DFT results

HSE run on CuAu-ordered CuInS2 (P-4m2) finished: calculated largest eigenvalue gap in the neighborhood of the Fermi level = 1.160 eV, calculated energy separation between the highest filled and lowest empty states = 1.160 eV; vs experiment: CuInS2 (chalcopyrite): band gap = 1.5 eV (direct, rounded value)